1. Ruddlesden-Popper Sr₂MnO₄, temperature: 300: Boltzmann equation in r2SCAN average phonon linewidth-to-frequency ratio at 300 K from the Boltzmann transport equation with r2SCAN 1.85 %, proportion of κ_L due to wave-like phonon tunnelling at 300 K (Boltzmann equation, r2SCAN) 2.43 %